Within DFT (PBEsol), BPt2 (Pnnm, no. 58) is found to have a longitudinal wave speed c_L in a polycrystal of 4.416 km s⁻¹, a speed of sound (shear waves, polycrystal) of 1.893 km s⁻¹ and a Debye temperature from elastic constants of 271.8 K.